Computed values

With DFT-PBEsol, we obtain for carbon-site potassium (KC) in 3C-SiC in F-43m (charge +3) (remark: from a small supercell, whose images affect the defect strongly) a K-Si bond length (4 nearest Si atoms) of 2.60 Å and a K–Si stretching force constant for the 4 nearest Si neighbors of 5.3 eV/Å².